crystal & method & remark & distance to the closest Ta atom at the energetically most favorable site [Å] & vertical adatom height in the most favourable adsorption site, referenced to the clean surface's outermost atom [Å] & Bader charge at the most stable site [e] & absolute value of the Hirshfeld-projected spin moment on the adatom, most stable site [μB] \\
\hline
single Co adatom on Ta(110) with Pb in a quarter of its top layer & r²SCAN+rVV10 & the adatom is metastable, as it's lower once it enters or rearranges the surface; functionals disagree on its spin; the added element's arrangement is assumed & 2.45 & 1.04 & -0.54 & 1.56 \\